* K4Pd2SO5 (Cm): DFT-HSE06 density 4.272 g/cc, mean nearest-neighbour (NN) spacing 2.236 Å, a 5.769 Å, cell length b 10.29 Å, c-axis lattice parameter 6.945 Å, angle between the a and c axes of the conventional cell 114.8 °
* Fe6Co3SiGe2 (C2/m): DFT-r2SCAN density 7.949 g/cc, mean nearest-neighbour (NN) spacing 2.510 Å, a 9.025 Å, cell length b 5.052 Å, c-axis lattice parameter 6.285 Å, angle between the a and c axes of the conventional cell 92.39 °